Formula  Symmetry  System  Functional  Remark  Result  observed
BaSr(O2)2  P21/m  -  r2SCAN+rVV10  -  mass per unit volume 5.30 g/cm^3; energy relative to competing phases 42 meV per atom; cohesive energy 4.69 eV/atom  -
MnIr2  Cm  -  DFT (r2SCAN)  -  net magnetization 0.00 μB per atom  -
RbAlTaO3F3  Ima2  -  DFT (r2SCAN)  -  E_f -3.38 eV/atom  -
YRuSi  Pnma  -  DFT (r2SCAN)  -  mass per unit volume 6.76 g/cm^3; cohesive energy 5.89 eV/atom; total density of states (TDOS) at EF 0.763 per eV per atom  -
SbS  C2/c  -  r2SCAN+rVV10  -  net magnetization 0.00 μB per atom  -
ZrPb2  P6222  -  hybrid DFT (HSE06)  -  E_f -0.16 eV/atom  -
Y2BeAlBO7  P21  -  DD-r2SCANH with spin-orbit coupling  -  DD-r²SCANH Eg(min. direct) − Eg(fundamental) 0.06 eV  -
NaPO3  P-1  -  DFT (r2SCAN)  -  mass per unit volume 2.69 g/cm^3; energy relative to competing phases -71 meV per atom; cohesive energy 5.00 eV/atom  NaPO3 (amorphous): density 2.48 g/cm³
Ba2AgGaO4  P4/mmm  -  DFT (r2SCAN)  -  mass per unit volume 6.51 g/cm^3; energy relative to competing phases 66 meV per atom; cohesive energy 4.77 eV/atom  -
Mg2Fe3RhO8  R-3m  -  r2SCAN+U  -  mass per unit volume 4.87 g/cm^3; energy relative to competing phases 22 meV per atom  -
Zr7WB16  P6/mmm  -  DFT (r2SCAN)  -  E_f -0.94 eV/atom  -
ordered Ba0.25Sr0.75TiO3  Im-3m  -  r2SCAN+rVV10  -  E_f -3.51 eV/atom  -
Pt2P8IF23  Cm  -  HSE06+D3  -  volume per atom 18.0 Å³ per atom  -
Y2Pd  Pnma  (0 1 2) facet  DFT (PBEsol)  -  surface energy σ 1.23 J/m²  -
TiSi31C32  P-43m  -  DFT (r2SCAN)  -  ε∞ (r2SCAN) 6.90  -
KSb(PO4)2  R-3  -  hybrid DFT (HSE06)  -  calculated Eg 5.22 eV  -
Ti4Os5Ge  C2/m  (2 0 -1) facet  DFT (r2SCAN)  -  work function φ 4.24 eV  -
Si2S3  R-3  -  optB86b-vdW  -  E_exf 19.1 meV/Å^2  -
ZnTiMoO6  Pbcn  (0 1 0) facet, slab: large  the study of adsorption in HSE06 (starting from r2SCAN's structures)  -  HSE06 adsorption energy of OH 2.47 eV  -
NaHgCl3  Pnma  -  r2SCAN+rVV10  -  net magnetization 0.00 μB per atom  -
Ba2SbBr  R-3m  (0001) facet  DFT (r2SCAN)  -  surface energy σ 0.27 J/m²  -
CaHf3O7  R-3m  -  hybrid DFT (HSE06)  -  calculated Eg 4.74 eV  -
Ag3Bi4O12  Im-3  -  DFT (r2SCAN)  -  mass per unit volume 8.08 g/cm^3; energy relative to competing phases 35 meV per atom; cohesive energy 3.44 eV/atom; total density of states (TDOS) at EF 0.24 per eV per atom  -
Ni3IrAs3Se5  P1  -  DFT (r2SCAN)  -  net magnetization 0.00 μB per atom  -
Ba4Sb6O19  I23  face: (1 0 0)  DFT (r2SCAN)  -  (100) surface energy (lowest-energy termination) 0.73 J/m²  -
Ag7CuAl7BTe16  P2  -  HSEsol  -  E_f -0.34 eV/atom  -
CdSnP2 chalcopyrite  -  -  hybrid DFT (HSE06)  -  calculated Eg 1.14 eV  band gap 1.16 eV (chalcopyrite)
Sr3GdB3N6  R-3m  -  hybrid DFT (HSE06)  -  calculated Eg 3.29 eV  -
TiZnGa2  P42/mmc  -  DFT (r2SCAN)  -  net magnetization 0.00 μB per atom  -
Na2PdPtIn  P3m1  (0001) facet  RPBE  on the second side of (0001), C next to Pt, O to In and Na  activation barrier Ea for dissociating gaseous CO2 on the surface, calculated with the RPBE functional 0.83 eV; RPBE activation energy for CO2* dissociation 1.78 eV; RPBE transition-state energy for CO2 dissociation 0.83 eV  -
V2CuAl5  P4/mmm  -  DFT (r2SCAN)  -  shear modulus 85 GPa; Young's modulus of elasticity 208 GPa  -
Mn2AlO6  Pbcn  (1 3 0) facet  DFT (r2SCAN)  -  work function φ 6.85 eV  -